DFT results

* rock-salt NiO, temperature: 300: hybrid DFT (HSE06) four-phonon scattering fraction for heat-carrying phonons at 300 K (BTE, HSE06) 9.4 %, phonon mean-free-path at a normalised accumulated thermal conductivity of 0.5 at 300 K (Peierls–Boltzmann equation, HSE06) 166.2 nm, HSE06 isotope effect P = κ<sub>pure</sub>/κ<sub>nat</sub> − 1 on the lattice thermal conductivity at 300 K 3.6 %